Relaxed structures from a DFT study of In on Nb's site at the 1/2⟨111⟩ screw dislocation in Nb (Im-3m)

They can include metastable forms and reference structures, such as a clean host or a free molecule. Learned potentials proposed many of the starting structures, and made any amorphous part.

The defect in the dipole's cell (InNb404), relaxed in PBEsol with the first 222 atoms held:
405
Lattice="20.0833 -20.8592 1.4861 20.0833 20.8592 -1.4861 0 0 8.5031" pbc="T T T"
Nb 20.99 17.399 -1.175
Nb 11.526 10.426 -0.655
Nb 15.645 8.146 -0.403
Nb 15.648 12.7 -0.422
Nb 19.699 5.807 -0.261
Nb 19.711 10.424 -0.332
Nb 19.703 15.042 -0.294
Nb 15.62 3.591 -0.241
Nb 19.57 1.177 -0.067
Nb 6.013 5.881 -0.106
Nb 19.572 19.676 -0.13
Nb 15.473 -1.025 0.122
Nb 10.142 3.651 0.221
Nb 10.147 8.156 0.206
Nb 27.484 -3.616 0.392
Nb 4.822 -1.022 0.353
Nb 14.277 5.873 0.534
Nb 14.278 10.423 0.451
Nb 18.362 8.129 0.621
Nb 18.365 12.718 0.604
Nb 22.359 15.099 0.624
Nb 8.775 1.329 0.714
Nb 4.669 3.598 0.686
Nb 18.322 17.317 0.713
Nb 31.622 -5.887 0.841
Nb 18.316 3.533 0.764
Nb 22.243 1.089 0.862
Nb 14.212 1.311 0.86
Nb 18.139 -1.093 1.017
Nb 8.76 5.883 1.038
Nb 22.065 -3.538 1.114
Nb 35.714 -3.602 1.193
Nb 3.562 -3.392 1.203
Nb 7.447 -1.036 1.178
Nb 22.019 -8.134 1.258
Nb 26.105 -5.878 1.344
Nb 12.903 8.155 1.34
Nb 12.908 12.694 1.323
Nb 26.103 -10.428 1.428
Nb 3.401 1.272 1.47
Nb 12.898 3.611 1.486
Nb 17.011 10.423 1.508
Nb 17.003 5.857 1.586
Nb 21.047 12.747 1.558
Nb 17.01 14.989 1.551
Nb 30.235 -8.16 1.673
Nb 30.24 -3.655 1.658
Nb 10.145 -1.034 1.655
Nb 20.987 3.453 1.705
Nb 20.99 17.399 1.659
Nb 16.892 1.268 1.823
Nb 7.389 3.617 1.793
Nb 20.811 -1.182 1.946
Nb 20.809 -19.681 2.008
Nb 34.369 -5.885 1.985
Nb 20.682 -5.812 2.14
Nb 24.762 -3.595 2.12
Nb 12.847 -1.041 2.131
Nb 11.53 5.879 2.225
Nb 11.526 10.426 2.18
Nb 24.733 -12.705 2.3
Nb 24.736 -8.151 2.282
Nb 2.158 -1.094 2.29
Nb 6.077 1.315 2.434
Nb 15.645 8.146 2.431
Nb 15.648 12.7 2.413
Nb 28.855 -10.43 2.534
Nb 28.852 -5.884 2.488
Nb 19.711 10.424 2.502
Nb 19.703 15.042 2.541
Nb 11.511 1.324 2.578
Nb 15.62 3.591 2.593
Nb 19.699 5.807 2.573
Nb 6.013 5.881 2.729
Nb 19.572 19.676 2.705
Nb 19.57 1.177 2.767
Nb 32.993 -3.622 2.92
Nb 23.49 -1.273 2.89
Nb 19.394 -3.457 3.008
Nb 15.473 -1.025 2.956
Nb 10.147 8.156 3.04
Nb 23.378 -5.862 3.127
Nb 10.142 3.651 3.055
Nb 23.371 -14.994 3.162
Nb 23.37 -10.428 3.205
Nb 27.484 -3.616 3.227
Nb 4.822 -1.022 3.187
Nb 14.278 10.423 3.285
Nb 27.473 -12.699 3.39
Nb 27.478 -8.159 3.373
Nb 14.277 5.873 3.369
Nb 18.365 12.718 3.439
Nb 8.775 1.329 3.548
Nb 4.669 3.598 3.52
Nb 18.362 8.129 3.456
Nb 22.359 15.099 3.459
Nb 18.322 17.317 3.547
Nb 18.316 3.533 3.599
Nb 31.622 -5.887 3.676
Nb 22.243 1.089 3.696
Nb 14.212 1.311 3.694
Nb 22.065 -3.538 3.949
Nb 18.139 -1.093 3.851
Nb 8.76 5.883 3.872
Nb 22.059 -17.322 4
Nb 35.714 -3.602 4.027
Nb 3.562 -3.392 4.038
Nb 7.447 -1.036 4.012
Nb 22.019 -8.134 4.092
Nb 26.105 -5.878 4.179
Nb 12.903 8.155 4.175
Nb 12.908 12.694 4.157
Nb 26.103 -10.428 4.262
Nb 3.401 1.272 4.305
Nb 12.898 3.611 4.321
Nb 17.011 10.423 4.342
Nb 17.003 5.857 4.421
Nb 21.047 12.747 4.392
Nb 17.01 14.989 4.386
Nb 30.235 -8.16 4.508
Nb 30.24 -3.655 4.492
Nb 10.145 -1.034 4.489
Nb 20.987 3.453 4.539
Nb 20.99 17.399 4.494
Nb 7.389 3.617 4.627
Nb 16.892 1.268 4.657
Nb 20.809 -19.681 4.843
Nb 34.369 -5.885 4.819
Nb 20.811 -1.182 4.78
Nb 20.682 -5.812 4.975
Nb 24.762 -3.596 4.954
Nb 12.847 -1.041 4.966
Nb 11.526 10.426 5.014
Nb 24.733 -12.705 5.135
Nb 24.736 -8.151 5.116
Nb 2.158 -1.094 5.124
Nb 11.53 5.879 5.059
Nb 15.648 12.7 5.247
Nb 28.852 -5.884 5.322
Nb 6.077 1.315 5.268
Nb 15.645 8.146 5.265
Nb 19.711 10.424 5.336
Nb 28.855 -10.43 5.368
Nb 11.511 1.324 5.412
Nb 15.62 3.591 5.428
Nb 19.699 5.807 5.407
Nb 19.703 15.042 5.375
Nb 19.572 19.676 5.539
Nb 19.57 1.177 5.602
Nb 6.013 5.881 5.563
Nb 23.49 -1.273 5.725
Nb 32.993 -3.622 5.755
Nb 19.394 -3.457 5.843
Nb 15.473 -1.025 5.79
Nb 10.142 3.651 5.89
Nb 10.147 8.156 5.874
Nb 23.371 -14.994 5.996
Nb 23.37 -10.427 6.039
Nb 23.378 -5.862 5.961
Nb 4.822 -1.022 6.022
Nb 27.484 -3.616 6.061
Nb 14.278 10.423 6.12
Nb 27.473 -12.699 6.225
Nb 27.478 -8.159 6.207
Nb 14.277 5.873 6.203
Nb 18.362 8.129 6.29
Nb 18.365 12.718 6.273
Nb 22.359 15.099 6.293
Nb 8.775 1.329 6.382
Nb 18.316 3.533 6.433
Nb 4.669 3.598 6.355
Nb 18.322 17.317 6.382
Nb 31.622 -5.887 6.51
Nb 22.243 1.089 6.53
Nb 14.212 1.311 6.529
Nb 18.139 -1.093 6.686
Nb 8.76 5.883 6.706
Nb 22.059 -17.322 6.834
Nb 22.065 -3.538 6.783
Nb 7.447 -1.036 6.847
Nb 22.019 -8.134 6.926
Nb 35.714 -3.602 6.861
Nb 3.562 -3.392 6.872
Nb 26.105 -5.878 7.013
Nb 12.903 8.155 7.009
Nb 12.908 12.694 6.991
Nb 26.103 -10.428 7.097
Nb 3.401 1.272 7.139
Nb 12.898 3.611 7.155
Nb 17.011 10.423 7.177
Nb 21.047 12.747 7.226
Nb 17.01 14.989 7.22
Nb 30.235 -8.16 7.342
Nb 30.24 -3.655 7.327
Nb 10.145 -1.034 7.324
Nb 17.003 5.857 7.255
Nb 20.987 3.453 7.373
Nb 16.892 1.268 7.491
Nb 7.389 3.617 7.461
Nb 20.811 -1.182 7.614
Nb 20.809 -19.681 7.677
Nb 34.369 -5.885 7.653
Nb 20.682 -5.812 7.809
Nb 24.762 -3.595 7.789
Nb 12.847 -1.041 7.8
Nb 11.53 5.879 7.894
Nb 24.733 -12.705 7.969
Nb 24.736 -8.151 7.951
Nb 2.158 -1.094 7.958
Nb 6.077 1.315 8.103
Nb 28.855 -10.43 8.202
Nb 28.852 -5.884 8.157
Nb 11.511 1.324 8.247
Nb 32.993 -3.622 8.589
Nb 23.49 -1.273 8.559
Nb 19.394 -3.457 8.677
Nb 23.371 -14.994 8.831
Nb 23.378 -5.862 8.795
Nb 23.37 -10.427 8.874
Nb 27.478 -8.159 9.042
Nb 27.473 -12.699 9.059
Nb 22.059 -17.322 9.669
Nb 27.6 10.429 -0.604
Nb 23.672 8.08 -0.375
Nb 23.686 12.777 -0.398
Nb 34.171 3.383 -0.143
Nb 30.241 1.036 0.222
Nb 30.19 5.701 0.224
Nb 36.979 -1.277 0.41
Nb 26.299 8.073 0.427
Nb 26.306 12.784 0.418
Nb 11.458 -8.098 0.644
Nb 11.462 -3.388 0.558
Nb 26.289 3.366 0.576
Nb 22.366 10.429 0.584
Nb 32.933 1.039 0.704
Nb 36.825 3.382 0.684
Nb 22.351 5.749 0.652
Nb 7.538 -5.726 0.908
Nb 26.171 -1.316 1.017
Nb 32.847 5.75 0.954
Nb 18.024 -5.755 1.228
Nb 31.607 -1.331 1.165
Nb 28.907 8.082 1.217
Nb 18.038 -15.114 1.258
Nb 22.021 -12.723 1.277
Nb 18.025 -10.42 1.297
Nb 14.086 -3.372 1.294
Nb 28.905 3.364 1.33
Nb 14.066 -8.092 1.443
Nb 24.99 10.432 1.431
Nb 14.197 -12.786 1.495
Nb 35.556 1.021 1.53
Nb 24.983 5.718 1.495
Nb 24.993 15.133 1.472
Nb 21.042 8.103 1.573
Nb 10.108 -10.4 1.699
Nb 10.151 -5.744 1.667
Nb 24.91 1.019 1.753
Nb 31.552 3.405 1.938
Nb 6.209 -3.37 2.03
Nb 31.543 8.078 2.038
Nb 16.735 -3.392 2.12
Nb 28.875 -1.327 2.133
Nb 20.685 -15.051 2.174
Nb 20.677 -10.426 2.213
Nb 27.614 10.421 2.224
Nb 16.754 -12.776 2.302
Nb 16.697 -8.08 2.266
Nb 34.302 -1.318 2.28
Nb 27.615 5.73 2.275
Nb 12.76 -5.732 2.421
Nb 38.222 1.086 2.427
Nb 23.682 8.08 2.448
Nb 23.688 12.778 2.437
Nb 12.767 -10.459 2.464
Nb 27.539 1.035 2.574
Nb 23.643 3.382 2.59
Nb 8.826 -8.065 2.714
Nb 34.175 3.367 2.692
Nb 8.833 -3.385 2.767
Nb 19.394 -17.408 3.06
Nb 19.339 -8.103 3.147
Nb 30.243 1.039 3.058
Nb 30.23 5.747 3.052
Nb 15.393 -15.137 3.249
Nb 19.341 -12.752 3.16
Nb 15.386 -5.729 3.214
Nb 36.978 -1.278 3.244
Nb 15.383 -10.429 3.286
Nb 26.284 8.072 3.265
Nb 26.312 12.779 3.258
Nb 11.461 -3.388 3.394
Nb 26.295 3.37 3.413
Nb 22.366 10.428 3.417
Nb 11.457 -8.107 3.469
Nb 32.93 1.043 3.538
Nb 36.819 3.391 3.516
Nb 22.351 5.752 3.485
Nb 7.538 -5.728 3.748
Nb 32.85 5.734 3.788
Nb 26.171 -1.316 3.851
Nb 31.606 -1.329 4
Nb 28.918 8.081 4.049
Nb 18.032 -15.114 4.102
Nb 22.024 -12.723 4.11
Nb 18.019 -10.42 4.141
Nb 18.023 -5.754 4.063
Nb 14.087 -3.373 4.128
Nb 28.92 3.382 4.146
Nb 14.079 -12.787 4.307
Nb 14.073 -8.074 4.28
Nb 24.981 5.711 4.324
Nb 24.992 10.436 4.259
Nb 24.993 15.135 4.306
Nb 35.557 1.019 4.365
Nb 21.035 8.103 4.405
Nb 10.147 -10.443 4.525
Nb 10.153 -5.746 4.505
Nb 24.911 1.018 4.587
Nb 31.55 3.404 4.789
Nb 31.539 8.08 4.807
Nb 6.208 -3.368 4.864
Nb 20.684 -15.049 5.009
Nb 20.677 -10.427 5.049
Nb 16.736 -3.389 4.954
Nb 28.873 -1.327 4.967
Nb 16.715 -12.776 5.12
Nb 16.693 -8.087 5.097
Nb 34.3 -1.318 5.115
Nb 27.617 5.723 5.116
Nb 27.616 10.428 5.066
Nb 12.769 -10.443 5.297
Nb 12.756 -5.734 5.255
Nb 38.222 1.087 5.261
Nb 23.682 8.08 5.284
Nb 23.688 12.775 5.269
Nb 27.539 1.041 5.409
Nb 23.643 3.383 5.422
Nb 8.84 -8.083 5.532
Nb 34.19 3.35 5.51
Nb 8.833 -3.385 5.603
Nb 19.393 -17.409 5.892
Nb 30.237 1.036 5.89
Nb 30.231 5.764 5.886
Nb 19.341 -12.752 5.997
Nb 19.339 -8.103 5.978
Nb 15.386 -5.727 6.05
Nb 15.396 -15.128 6.093
Nb 15.385 -10.438 6.128
Nb 36.978 -1.276 6.077
Nb 26.25 8.071 6.086
Nb 26.307 12.787 6.089
Nb 11.461 -3.388 6.226
Nb 26.291 3.364 6.247
Nb 11.457 -8.108 6.322
Nb 22.351 5.751 6.32
Nb 22.365 10.428 6.252
Nb 32.93 1.036 6.373
Nb 36.825 3.385 6.354
Nb 7.539 -5.729 6.583
Nb 32.887 5.687 6.614
Nb 26.171 -1.315 6.685
Nb 31.605 -1.33 6.834
Nb 18.034 -15.109 6.931
Nb 22.019 -12.723 6.943
Nb 18.023 -5.756 6.897
Nb 28.806 8.084 6.864
Nb 18.021 -10.425 6.969
Nb 14.086 -3.373 6.964
Nb 28.926 3.399 6.981
Nb 14.086 -12.786 7.142
Nb 14.088 -8.054 7.098
Nb 24.987 10.437 7.102
Nb 24.993 15.135 7.141
Nb 35.557 1.017 7.204
Nb 24.976 5.711 7.167
Nb 21.039 8.103 7.239
Nb 10.148 -5.745 7.339
Nb 10.15 -10.46 7.358
Nb 24.91 1.018 7.422
Nb 31.551 3.391 7.614
Nb 6.209 -3.37 7.698
In 31.549 8.076 7.673
Nb 20.685 -15.051 7.843
Nb 16.736 -3.391 7.787
Nb 28.873 -1.328 7.802
Nb 20.677 -10.426 7.882
Nb 16.697 -8.082 7.937
Nb 16.701 -12.777 7.957
Nb 34.302 -1.32 7.95
Nb 27.604 5.723 7.951
Nb 12.81 -10.394 8.123
Nb 12.758 -5.732 8.092
Nb 38.223 1.085 8.096
Nb 27.539 1.036 8.238
Nb 23.642 3.382 8.259
Nb 8.848 -8.102 8.37
Nb 8.834 -3.384 8.436
Nb 19.395 -17.408 8.727
Nb 19.351 -12.752 8.818
Nb 19.341 -8.103 8.813
Nb 15.408 -15.137 8.921
Nb 15.387 -5.725 8.889
Nb 15.398 -10.43 8.956

The defect in the dipole's cell (InNb404), relaxed in PBEsol with the first 222 atoms held:
405
Lattice="20.0833 -20.8592 1.4861 20.0833 20.8592 -1.4861 0 0 8.5031" pbc="T T T"
Nb 20.99 17.399 -1.175
Nb 11.526 10.426 -0.655
Nb 15.645 8.146 -0.403
Nb 15.648 12.7 -0.422
Nb 23.69 12.772 -0.394
Nb 19.711 10.424 -0.332
Nb 19.703 15.042 -0.294
Nb 15.62 3.591 -0.241
Nb 6.013 5.881 -0.106
Nb 19.572 19.676 -0.13
Nb 15.473 -1.025 0.122
Nb 10.142 3.651 0.221
Nb 10.147 8.156 0.206
Nb 4.822 -1.022 0.353
Nb 26.31 12.783 0.428
Nb 14.277 5.873 0.534
Nb 14.278 10.423 0.451
Nb 11.457 -8.085 0.644
Nb 11.462 -3.385 0.558
Nb 18.362 8.129 0.621
Nb 18.365 12.718 0.604
Nb 22.359 15.099 0.624
Nb 8.775 1.329 0.714
Nb 4.669 3.598 0.686
Nb 18.322 17.317 0.713
Nb 7.535 -5.726 0.917
Nb 14.212 1.311 0.86
Nb 8.76 5.883 1.038
Nb 18.024 -5.757 1.225
Nb 3.562 -3.392 1.203
Nb 7.447 -1.036 1.178
Nb 18.022 -15.104 1.255
Nb 22.016 -12.722 1.275
Nb 18.009 -10.43 1.293
Nb 14.088 -3.372 1.294
Nb 12.903 8.155 1.34
Nb 26.103 -10.428 1.428
Nb 14.072 -8.076 1.438
Nb 3.401 1.272 1.47
Nb 12.898 3.611 1.486
Nb 17.011 10.423 1.508
Nb 24.991 15.132 1.475
Nb 17.003 5.857 1.586
Nb 21.047 12.747 1.558
Nb 17.01 14.989 1.551
Nb 10.148 -5.739 1.67
Nb 10.145 -1.034 1.655
Nb 20.99 17.399 1.659
Nb 7.389 3.617 1.793
Nb 20.809 -19.681 2.008
Nb 6.207 -3.37 2.03
Nb 16.736 -3.391 2.119
Nb 12.847 -1.041 2.131
Nb 20.678 -15.047 2.173
Nb 20.67 -10.429 2.211
Nb 11.53 5.879 2.225
Nb 11.526 10.426 2.18
Nb 16.691 -12.777 2.273
Nb 24.733 -12.705 2.3
Nb 16.692 -8.084 2.259
Nb 2.158 -1.094 2.29
Nb 12.761 -5.727 2.421
Nb 6.077 1.315 2.434
Nb 15.645 8.146 2.431
Nb 15.648 12.7 2.413
Nb 23.69 12.772 2.44
Nb 28.855 -10.43 2.534
Nb 19.711 10.424 2.502
Nb 19.703 15.042 2.541
Nb 11.511 1.324 2.578
Nb 15.62 3.591 2.593
Nb 8.84 -8.084 2.707
Nb 6.013 5.881 2.729
Nb 19.572 19.676 2.705
Nb 8.831 -3.384 2.768
Nb 15.473 -1.025 2.956
Nb 10.147 8.156 3.04
Nb 19.392 -17.403 3.054
Nb 19.336 -8.107 3.14
Nb 10.142 3.651 3.055
Nb 23.371 -14.994 3.162
Nb 19.334 -12.752 3.156
Nb 23.37 -10.428 3.205
Nb 15.388 -5.726 3.211
Nb 4.822 -1.022 3.187
Nb 15.38 -10.431 3.275
Nb 14.278 10.423 3.285
Nb 26.31 12.783 3.262
Nb 27.473 -12.699 3.39
Nb 11.462 -3.385 3.392
Nb 14.277 5.873 3.369
Nb 18.365 12.718 3.439
Nb 11.457 -8.085 3.478
Nb 8.775 1.329 3.548
Nb 4.669 3.598 3.52
Nb 18.362 8.129 3.456
Nb 22.359 15.099 3.459
Nb 18.322 17.317 3.547
Nb 14.212 1.311 3.694
Nb 7.535 -5.726 3.752
Nb 8.76 5.883 3.872
Nb 22.059 -17.322 4
Nb 3.562 -3.392 4.038
Nb 7.447 -1.036 4.012
Nb 18.022 -15.104 4.089
Nb 22.016 -12.722 4.109
Nb 18.009 -10.43 4.128
Nb 18.024 -5.757 4.059
Nb 14.088 -3.372 4.128
Nb 12.903 8.155 4.175
Nb 26.103 -10.428 4.262
Nb 14.072 -8.076 4.272
Nb 3.401 1.272 4.305
Nb 12.898 3.611 4.321
Nb 17.011 10.423 4.342
Nb 24.991 15.132 4.309
Nb 17.003 5.857 4.421
Nb 21.047 12.747 4.392
Nb 17.01 14.989 4.386
Nb 10.148 -5.739 4.504
Nb 10.145 -1.034 4.489
Nb 20.99 17.399 4.494
Nb 7.389 3.617 4.627
Nb 20.809 -19.681 4.843
Nb 6.207 -3.37 4.864
Nb 20.678 -15.047 5.007
Nb 20.67 -10.429 5.046
Nb 16.736 -3.391 4.953
Nb 12.847 -1.041 4.966
Nb 11.526 10.426 5.014
Nb 16.691 -12.777 5.107
Nb 24.733 -12.705 5.135
Nb 16.692 -8.084 5.093
Nb 2.158 -1.094 5.124
Nb 11.53 5.879 5.059
Nb 15.648 12.7 5.247
Nb 12.761 -5.727 5.255
Nb 6.077 1.315 5.268
Nb 15.645 8.146 5.265
Nb 19.711 10.424 5.336
Nb 23.69 12.772 5.275
Nb 28.855 -10.43 5.368
Nb 11.511 1.324 5.412
Nb 15.62 3.591 5.428
Nb 19.703 15.042 5.375
Nb 8.84 -8.084 5.541
Nb 19.572 19.676 5.539
Nb 8.831 -3.384 5.602
Nb 6.013 5.881 5.563
Nb 15.473 -1.025 5.79
Nb 19.392 -17.404 5.888
Nb 10.142 3.651 5.89
Nb 10.147 8.156 5.874
Nb 23.371 -14.994 5.996
Nb 19.334 -12.752 5.99
Nb 23.37 -10.427 6.039
Nb 19.336 -8.107 5.975
Nb 15.388 -5.726 6.045
Nb 4.822 -1.022 6.022
Nb 15.38 -10.431 6.11
Nb 14.278 10.423 6.12
Nb 26.31 12.783 6.096
Nb 27.473 -12.699 6.225
Nb 11.462 -3.385 6.226
Nb 14.277 5.873 6.203
Nb 11.457 -8.085 6.313
Nb 18.362 8.129 6.29
Nb 18.365 12.718 6.273
Nb 22.359 15.099 6.293
Nb 8.775 1.329 6.382
Nb 4.669 3.598 6.355
Nb 18.322 17.317 6.382
Nb 14.212 1.311 6.529
Nb 7.535 -5.726 6.586
Nb 8.76 5.883 6.706
Nb 22.059 -17.322 6.834
Nb 7.447 -1.036 6.847
Nb 18.022 -15.104 6.923
Nb 22.016 -12.722 6.943
Nb 18.024 -5.757 6.894
Nb 3.562 -3.392 6.872
Nb 18.009 -10.43 6.962
Nb 14.088 -3.372 6.962
Nb 12.903 8.155 7.009
Nb 26.103 -10.428 7.097
Nb 14.072 -8.075 7.106
Nb 3.401 1.272 7.139
Nb 24.991 15.132 7.143
Nb 12.898 3.611 7.155
Nb 17.011 10.423 7.177
Nb 21.047 12.747 7.226
Nb 17.01 14.989 7.22
Nb 10.148 -5.739 7.339
Nb 10.145 -1.034 7.324
Nb 17.003 5.857 7.255
Nb 7.389 3.617 7.461
Nb 20.809 -19.681 7.677
Nb 6.207 -3.37 7.699
Nb 20.678 -15.047 7.841
Nb 16.736 -3.391 7.787
Nb 12.847 -1.041 7.8
Nb 16.691 -12.777 7.942
Nb 20.67 -10.429 7.88
Nb 16.692 -8.084 7.927
Nb 11.53 5.879 7.894
Nb 24.733 -12.705 7.969
Nb 2.158 -1.094 7.958
Nb 12.761 -5.727 8.089
Nb 6.077 1.315 8.103
Nb 28.855 -10.43 8.202
Nb 11.511 1.324 8.247
Nb 8.84 -8.084 8.375
Nb 8.831 -3.384 8.437
Nb 19.392 -17.403 8.723
Nb 23.371 -14.994 8.831
Nb 19.334 -12.752 8.824
Nb 19.336 -8.107 8.809
Nb 15.38 -10.431 8.944
Nb 23.37 -10.427 8.874
Nb 15.388 -5.726 8.88
Nb 27.473 -12.699 9.059
Nb 22.059 -17.322 9.669
Nb 27.621 10.427 -0.591
Nb 23.686 8.095 -0.389
Nb 19.688 5.814 -0.263
Nb 23.604 3.412 -0.242
Nb 34.174 3.369 -0.165
Nb 19.555 1.173 -0.059
Nb 30.286 1.004 0.105
Nb 30.206 5.695 0.192
Nb 27.498 -3.601 0.429
Nb 36.986 -1.274 0.405
Nb 26.314 8.081 0.443
Nb 26.19 3.478 0.621
Nb 22.338 5.764 0.65
Nb 22.373 10.43 0.587
Nb 32.961 1.025 0.7
Nb 36.822 3.392 0.672
Nb 18.306 3.533 0.765
Nb 31.622 -5.895 0.855
Nb 22.232 1.09 0.858
Nb 18.134 -1.1 1.016
Nb 32.831 5.709 0.951
Nb 22.072 -3.532 1.114
Nb 26.202 -1.314 1.082
Nb 35.724 -3.608 1.193
Nb 31.635 -1.324 1.17
Nb 28.924 8.069 1.23
Nb 22.023 -8.131 1.261
Nb 28.886 3.328 1.284
Nb 12.907 12.693 1.323
Nb 14.066 -12.792 1.448
Nb 26.107 -5.864 1.351
Nb 25.006 10.429 1.437
Nb 35.561 1.022 1.518
Nb 24.964 5.772 1.523
Nb 21.041 8.109 1.571
Nb 10.151 -10.438 1.679
Nb 30.231 -8.165 1.678
Nb 30.257 -3.667 1.665
Nb 24.889 1.049 1.744
Nb 20.967 3.458 1.704
Nb 16.888 1.265 1.823
Nb 20.808 -1.19 1.94
Nb 31.531 3.366 1.913
Nb 34.371 -5.89 1.988
Nb 31.536 8.065 1.999
Nb 20.689 -5.813 2.142
Nb 24.764 -3.589 2.143
Nb 27.622 10.428 2.245
Nb 24.737 -8.145 2.286
Nb 28.938 -1.418 2.29
Nb 34.322 -1.328 2.279
Nb 27.615 5.705 2.287
Nb 38.228 1.091 2.421
Nb 12.763 -10.437 2.469
Nb 28.851 -5.89 2.504
Nb 23.689 8.085 2.454
Nb 27.551 0.999 2.594
Nb 23.626 3.395 2.595
Nb 19.69 5.813 2.573
Nb 34.176 3.368 2.673
Nb 19.566 1.171 2.765
Nb 33.006 -3.632 2.924
Nb 23.501 -1.257 2.879
Nb 30.277 1.012 2.945
Nb 19.398 -3.463 3.006
Nb 30.224 5.72 3.03
Nb 23.384 -5.853 3.132
Nb 15.386 -15.138 3.234
Nb 36.99 -1.274 3.24
Nb 27.49 -3.617 3.263
Nb 26.319 8.08 3.283
Nb 27.475 -8.161 3.378
Nb 26.279 3.36 3.429
Nb 22.372 10.432 3.42
Nb 32.943 1.021 3.525
Nb 36.825 3.392 3.506
Nb 22.344 5.759 3.491
Nb 18.308 3.532 3.598
Nb 31.624 -5.899 3.689
Nb 22.227 1.087 3.691
Nb 32.836 5.711 3.787
Nb 26.185 -1.301 3.897
Nb 18.137 -1.098 3.85
Nb 35.72 -3.607 4.027
Nb 22.076 -3.529 3.953
Nb 31.643 -1.35 4.01
Nb 22.021 -8.132 4.096
Nb 28.913 3.358 4.111
Nb 28.923 8.066 4.064
Nb 26.109 -5.864 4.188
Nb 12.908 12.69 4.16
Nb 14.066 -12.793 4.281
Nb 35.57 1.022 4.349
Nb 24.988 5.738 4.336
Nb 25.006 10.429 4.273
Nb 21.042 8.11 4.405
Nb 10.152 -10.438 4.513
Nb 30.232 -8.166 4.513
Nb 30.255 -3.658 4.506
Nb 20.974 3.463 4.532
Nb 24.906 1.039 4.578
Nb 16.885 1.266 4.656
Nb 31.551 3.376 4.748
Nb 34.373 -5.895 4.822
Nb 20.808 -1.197 4.769
Nb 31.537 8.072 4.836
Nb 20.689 -5.812 4.977
Nb 24.77 -3.58 4.968
Nb 24.737 -8.143 5.123
Nb 28.908 -1.358 5.092
Nb 34.32 -1.327 5.114
Nb 27.612 5.704 5.134
Nb 27.622 10.426 5.077
Nb 12.764 -10.435 5.303
Nb 28.85 -5.885 5.335
Nb 38.225 1.091 5.258
Nb 23.691 8.086 5.289
Nb 27.57 1.038 5.399
Nb 23.629 3.402 5.422
Nb 19.69 5.814 5.405
Nb 34.18 3.368 5.504
Nb 19.565 1.176 5.6
Nb 23.502 -1.26 5.727
Nb 30.343 1.016 5.749
Nb 33.009 -3.633 5.76
Nb 19.395 -3.464 5.839
Nb 30.23 5.731 5.855
Nb 23.389 -5.848 5.969
Nb 15.39 -15.134 6.068
Nb 27.489 -3.591 6.097
Nb 36.985 -1.276 6.075
Nb 26.312 8.077 6.113
Nb 27.477 -8.155 6.212
Nb 26.26 3.373 6.263
Nb 36.824 3.393 6.341
Nb 22.344 5.769 6.319
Nb 22.374 10.429 6.254
Nb 32.951 1.022 6.364
Nb 18.308 3.533 6.433
Nb 31.62 -5.892 6.519
Nb 22.181 1.092 6.503
Nb 32.836 5.713 6.625
Nb 26.195 -1.258 6.723
Nb 18.139 -1.098 6.685
Nb 22.075 -3.532 6.787
Nb 22.023 -8.13 6.929
Nb 35.723 -3.61 6.862
Nb 31.616 -1.357 6.852
Nb 28.936 3.353 6.929
Nb 28.923 8.07 6.903
Nb 26.108 -5.857 7.025
Nb 12.909 12.69 6.992
Nb 14.067 -12.792 7.117
Nb 25.006 10.434 7.106
Nb 35.566 1.021 7.182
Nb 24.988 5.729 7.17
Nb 21.04 8.111 7.238
Nb 10.152 -10.437 7.349
Nb 30.232 -8.164 7.347
Nb 30.261 -3.674 7.331
Nb 24.754 1.063 7.381
Nb 20.966 3.467 7.373
Nb 16.888 1.265 7.489
Nb 20.802 -1.193 7.611
Nb 31.545 3.363 7.581
Nb 34.371 -5.892 7.657
Nb 31.535 8.068 7.674
Nb 20.689 -5.811 7.812
Nb 24.781 -3.547 7.805
Nb 28.911 -1.356 7.933
Nb 34.317 -1.327 7.947
Nb 24.738 -8.143 7.955
Nb 27.603 5.716 7.962
Nb 12.764 -10.436 8.137
Nb 38.228 1.091 8.091
Nb 28.848 -5.884 8.172
In 27.44 1.095 8.248
Nb 33.006 -3.629 8.595
Nb 23.486 -1.251 8.557
Nb 19.395 -3.462 8.675
Nb 23.386 -5.849 8.797
Nb 15.388 -15.134 8.904
Nb 27.475 -8.159 9.046
